{"compound": "NiAs-type BaO", "space_group": "P63/mmc", "method": "r2SCAN0", "static dielectric constant": 20.5, "experimental value": "BaO (Fm-3m): static permittivity = 34 (at 248 and 333 K, 600 MHz)"}
{"compound": "tetragonal PdB2O4", "space_group": "I-42d", "method": "r2SCAN0", "net magnetic moment [μB per atom]": 0.00}